DFT results

C<sub>8</sub>N<sub>4</sub>S<sub>3</sub> in P2<sub>1</sub>/c
functional: r2SCAN+SOC
spin splitting of the valence band: 0.00 meV
valence-band spin-splitting constant: 0.00 eV Å
CB spin splitting: 0.00 meV
conduction-band spin-splitting constant α: 0.00 eV Å